{"compound": "Cu2AlBSe4", "space_group": "#82", "method": "PBEsol+D3", "hole mass (harmonic mean over directions) [m_e]": 0.407}
{"compound": "magnesium manganese hydride (MgMnH6)", "space_group": "#149", "method": "mTASK", "remark": "not the ground state", "hole mass (harmonic mean over directions) [m_e]": 0.812, "largest spin moment on one atom [μB]": 3.453}
{"compound": "rubidium magnesium cadmium phosphide (RbMg3CdP3)", "space_group": "#25", "method": "WC", "remark": "doubtful", "hole mass (harmonic mean over directions) [m_e]": 0.867}
{"compound": "Li2GeBr4", "space_group": "#139", "method": "BEEF-vdW", "hole mass (harmonic mean over directions) [m_e]": 0.269}
{"compound": "Cd2Mg2SeTe3", "space_group": "#156", "method": "LDA", "hole mass (harmonic mean over directions) [m_e]": 0.259}
{"compound": "potassium iridium selenide (KIrSe2)", "space_group": "#166", "method": "r²SCAN", "hole mass (harmonic mean over directions) [m_e]": 0.858, "shear modulus (Hill average) [GPa]": 36.05, "Young's modulus (Hill average) [GPa]": 91.00, "elastic constant C11 [GPa]": 152.8, "elastic constant C12 [GPa]": 44.79}
{"compound": "lanthanum scandium aluminum oxide (LaScAl2O6)", "space_group": "#123", "system": "at 3 GPa", "method": "r²SCAN", "hole mass (harmonic mean over directions) [m_e]": 0.855}
{"compound": "BaGeTeO6", "space_group": "#188", "method": "r²SCAN", "hole mass (harmonic mean over directions) [m_e]": 1.705}
{"compound": "tantalum niobium vanadium oxide (TaNb2VO10)", "space_group": "#8", "system": "at 8 GPa", "method": "MS2", "hole mass (harmonic mean over directions) [m_e]": 1.840}
{"compound": "C8H8N2O2", "space_group": "#15", "system": "at 1.5 GPa", "method": "HISS", "remark": "doubtful", "hole mass (harmonic mean over directions) [m_e]": 4.501}
{"compound": "Zn3Al2S5Se", "space_group": "R3", "system": "+1% biaxial strain in the (0001) plane", "method": "PBEsol", "hole mass (harmonic mean over directions) [m_e]": 1.153, "median energy of the optical transitions [eV]": 6.021, "energy relative to the unstrained cell [meV/atom]": 0.981, "mean in-plane stress, positive in tension [GPa]": 0.958}
{"compound": "lithium strontium gold oxide (LiSr2AuO4)", "space_group": "#123", "system": "+2% biaxial strain in the (001) plane, other dimensions held", "method": "PBEsol", "hole mass (harmonic mean over directions) [m_e]": 1.308, "energy relative to the unstrained cell [meV/atom]": 9.462, "mean in-plane stress, positive in tension [GPa]": 5.399}